First-principles data

crystal & space group & system & theory & remark & result \\
\hline
Sr$_{6}$YRh(BO$_{3}$)$_{6}$ & #148 & n-type carriers & r2SCAN with spin–orbit coupling & The electrons are so heavy that they may hop rather than move in bands, which the calculation assumes & Seebeck coefficient at 600 K and a carrier concentration of 1e+18 cm⁻³ -784 μV/K; Seebeck coefficient at 600 K and a carrier concentration of 1e+19 cm⁻³ -586 μV/K; Seebeck coefficient at 600 K and a carrier concentration of 1e+20 cm⁻³ -386 μV/K; Seebeck coefficient at 600 K and a carrier concentration of 1e+21 cm⁻³ -182 μV/K \\
Cs$_{2}$BeCl$_{4}$ & #62 & - & r2SCAN+rVV10 & - & computed direct gap E$_{g}$^dir 6.31 eV \\
Au$_{2}$O$_{3}$ & #43 & holes in the valence band & HSE06 with spin–orbit coupling & - & Seebeck coefficient at 600 K and a carrier concentration of 1e+18 cm⁻³ 764 μV/K; Seebeck coefficient at 600 K and a carrier concentration of 1e+19 cm⁻³ 566 μV/K; Seebeck coefficient at 600 K and a carrier concentration of 1e+20 cm⁻³ 369 μV/K; Seebeck coefficient at 600 K and a carrier concentration of 1e+21 cm⁻³ 182 μV/K \\
Ba2SnSbP & P21/m & electrons & r2SCAN with spin–orbit coupling & The undoped crystal's own electrons and holes change the coefficient by 10 μV/K or more up to 10¹⁸ per cm³ at 300 K, up to 10¹⁹ at 600 K and up to 10²⁰ at 900 K, and the second set's often at heavier doping and lower temperature too. Those values hang on the gap, and on giving electrons and holes the same relaxation time. r2SCAN usually makes a gap too narrow. HSE06 gives these bands a gap of 0.23 eV & Seebeck coefficient at room temperature and a carrier concentration of 1e+18 cm⁻³ -133 μV/K; Seebeck coefficient at room temperature and a carrier concentration of 1e+19 cm⁻³ -151 μV/K; Seebeck coefficient at room temperature and a carrier concentration of 1e+20 cm⁻³ -49 μV/K \\
ordered W$_{0.75}$Mo$_{0.25}$SeS & #187 & temp. 600 K & r2SCAN+rVV10 & - & median heat-carrier speed in the most thermally conductive direction 2.4 km s⁻¹; median heat-carrier lifetime in the most thermally conductive direction 27 ps \\
Ba$_{2}$GeSe$_{2}$S$_{2}$ & #11 & - & r2SCAN+rVV10 and r2SCAN & - & Fröhlich polaron constant α of conduction electrons 2.21; polaron binding energy for electrons 47 meV; polaron-renormalized electron effective mass 0.85 m_0; hole–LO-phonon Fröhlich coupling α$_{h}$ 2.76; stabilisation energy of the hole polaron 60 meV; hole effective mass including the polaron correction 1.8 m_0 \\
Gd2ZrO5 & Cmcm & - & r2SCAN and HSE06 & - & largest ω$_{LO}$ among the polar modes 758 cm⁻¹ \\
BaSn$_{2}$ & #164 & - & DFT-r2SCAN & - & average self-force constant of Ba 51 N/m; average self-force constant of Sn 89 N/m \\
Ba$_{3}$Ag$_{2}$S$_{4}$ & #12 & temp. 300 K & r2SCAN+rVV10 & - & 50% thermal conductivity accumulation frequency at 100 nm grain size 45 cm⁻¹; 90% thermal conductivity accumulation frequency at 100 nm grain size 118 cm⁻¹ \\
γ-MgAgSb & - & - & r2SCAN+rVV10 & - & frequency of the highest phonon mode 241 cm⁻¹; average phonon frequency ⟨ω⟩ 131 cm⁻¹; Debye temperature from the mean lattice vibrational frequency 251 K; largest phonon DOS gap 24 cm⁻¹; zero-point vibrational energy 24.4 meV/atom; c$_{V}$(298 K) 0.283 J/(g K) \\
Mg$_{3}$Al$_{14}$O$_{24}$ & #8 & - & DFT-r2SCAN & - & refractive index for light polarized at θ = 85° from z and φ = 180° from x 1.707; refractive index n$_{b}$ (E ∥ b) 1.715; refractive index for light polarized at θ = 5° from z and φ = 0° from x 1.716 \\
Ba$_{2}$Cu(BO$_{3}$)$_{2}$ & #12 & - & DFT-r2SCAN & - & average frequency weighted by the Ba partial VDOS 104 cm⁻¹; average frequency weighted by the Cu partial VDOS 216 cm⁻¹; average frequency weighted by the B partial VDOS 878 cm⁻¹; average frequency weighted by the O partial VDOS 456 cm⁻¹ \\